Computed values

When the (110) surface of zinc silicate phase II is calculated with GGA-PBEsol, the surface energy is 0.99 J/m^2.
We ran r²SCAN+rVV10 on Fe$_{2}$Ni$_{2}$PdAs$_{4}$ in Pmn2$_{1}$, no. 31 and found that its total magnetic moment per atom is 0.01 Bohr magnetons per atom.
When the (0001) surface of MnS (manganese(II) sulfide) in P$\bar{3}$m1, no. 164 is calculated with r²SCAN+rVV10, the surface energy is 0.35 J/m^2.
When HfGe2N4 in Pbam is calculated with r²SCAN, the formation energy per atom is -0.68 eV atom⁻¹.
When CoO(CO$_{2}$)F in P4/nmm, no. 129 is calculated with r²SCAN+U+rVV10, the mean atomic volume is 12.0 Å³/atom.
We ran r²SCAN+rVV10 on NaLi$_{5}$S$_{3}$ in Imm2, no. 44 and found that its shear modulus G is 26 GPa and its elastic modulus is 65 GPa.
When Mn$_{7}$Co$_{11}$C$_{2}$ in P4$_{2}$/m, no. 84 is calculated with r²SCAN, the maximum local moment m$_{max}$ is 3.66 μB, the net magnetization is 2.06 T, the magnitude of the spin polarisation of the Fermi-level density of states is 46 % and the lowest energy among non-FM spin configurations, referenced to FM is 61.3 meV per magnetic atom.
When Nb$_{2}$V$_{5}$Cu$_{3}$ in Pmm2, no. 25 is calculated with r²SCAN, the volumetric mass density is 7.55 g/cc, the decomposition energy ΔE$_{d}$ (compound minus competing phases) is 36 meV/atom, the E$_{coh}$ is 4.79 eV atom⁻¹ and the total DOS at the Fermi energy is 1.05 per eV per atom.